Crystal	Case	Functional	Remark	Result
α-cristobalite SiO2(101) with 4.9 single silanols per nm²	etch step (*O)2(*S)SiF + HF(g) + NH3(g) → (*O)(*S)SiF2 + *OH + NH3(g) (HF breaking the Si-O back bond, with NH3 as the proton's relay; S in place of one of the site's O neighbours), 1.63 nm² cell	ωB97M-V//r2SCAN+rVV10	r2SCAN+rVV10 missed its lab check on barriers; a higher saddle may lie on the way; the saddle covers only a later part of the step	activation barrier (from the adsorbed state) 1.10 eV; transition-state energy (relative to the separated reactants) -0.41 eV
clean Ge(111)-2×2 with adatoms	reaction PCl3(g) → PCl2* + Cl* (dissociative adsorption; PCl2 goes to the Ge adatom and Cl to the Ge rest atom) at an adatom and the nearest rest atom (bare Ge and bare Ge), 1.66 nm² cell	r2SCAN+rVV10	this method missed its lab check on barriers; a barrierless path may exist	activation barrier (from the adsorbed state) 0.69 eV; transition-state energy (relative to the separated reactants) 0.10 eV; reverse barrier 1.73 eV; overall barrier (largest rise from any state to a later one) 0.69 eV